Calculations on the dissociation of adsorbed (CH$_{3}$)$_{3}$CNH$_{2}$ into adsorbed CH$_{3}$C(CH$_{2}$)(CH$_{3}$)NH$_{2}$ and H on PF$_{3}$-precovered Ir(111) (2.9 PF$_{3}$ per nm²) (supercell area of 1.03 nm²) with r2SCAN+rVV10//rev-vdW-DF2 (remark: the same calculation in rev-vdW-DF2 missed its lab check on clean surfaces' barriers) yield a reaction barrier measured from the adsorbed reactant of 0.79 eV and a difference in gas-referenced transition-state energy between the covered and clean surfaces (covered − clean) of 0.16 eV.
Calculations on $\mathrm{Mn_{B}}$ in zinc-blende BN (spin-polarized, total moment 2 μB at charge state +2 and 1 μB at charge state +1) with HISS (remark: such values missed their lab check) yield a relaxation energy in charge state +2, from the equilibrium geometry of charge state +1 of 0.36 eV, a Huang-Rhys parameter for charge state +2, from the relaxed geometry of charge state +1 of 3.0, an effective phonon energy ħΩ in charge state +2, along the +2/+1 configuration coordinate of 104 meV, a relaxation energy in charge state +1, from the equilibrium geometry of charge state +2 of 0.39 eV, a Huang-Rhys parameter for charge state +1, from the relaxed geometry of charge state +2 of 3.1 and an effective phonon energy ħΩ in charge state +1, along the +2/+1 configuration coordinate of 112 meV.
Calculations on the reaction RuCp(CO)2* → Ru(CO)2* + (Cp)* on Ru(0001) with harmonic transition-state theory on r2SCAN+rVV10//rev-vdW-DF2 (remark: the same calculation in rev-vdW-DF2 missed its lab check on barriers; a ligand is bound by another atom than usual; a much lower path may exist; DFT didn't follow the whole path) yield a log10 of the reverse rate constant in s⁻¹ at 300 °C, per site at unit coverages of 0.4.
With DFT (r2SCAN), we obtain for interstitial O in amorphous In-Zn oxide (In:Zn = 1:1) (at a site where it rests at charge 0 as a peroxide ion, with O bonded to Zn at 1.96 Å, Zn at 2.09 Å, and O bonded to Zn at 2.06 Å, In at 2.13 Å) (remark: a learned potential made the glass; not checked against measurements, and a related check on crystals missed; the RPA puts such levels lower in energy; one site in one model) a (0/-2) thermodynamic transition level below the conduction band edge of 0.35 eV.